First-principles data

DFT (r2SCAN) gives Al3PdAg3 (space group No. 107) (remark: doubtful: the cell and its end members may not have kept one structure) an enthalpy of mixing ΔH_mix from the Immm end members Ag4Al3 and Pd4Al3 of -33.82 meV per atom.
DFT (r2SCAN) gives Al3Pd2Ag2 (space group No. 44) (remark: doubtful: the cell and its end members may not have kept one structure) an enthalpy of mixing ΔH_mix from the Immm end members Ag4Al3 and Pd4Al3 of -29.72 meV per atom.